DFT results

In3AlN3As in Cm, lattice parameters set to Ga3AlN3As values by MACE-MPA-0 (machine-learned potential) (remark: without LO-TO splitting) → ω_max(Γ) 848 cm⁻¹